Task: estimate the HSE06 result for Hg3Na4O4 (P4/mmm).
Answer: theoretical smallest direct gap 1.48 eV

Task: estimate the r²SCAN result for BeK3F5 (I4/mcm).
Answer: density 2.73 g/cc, energy above the convex hull of competing phases -3 meV/atom and cohesive energy per atom 4.43 eV per atom

Q: What does PBE give for TaCrCeO6 (P-1)?
A: The formation energy per atom is -2.78 eV per atom.

Task: estimate the r2SCAN+rVV10 result for ReOCl2 (Immm).
Answer: magnetization M 0.00 μB/atom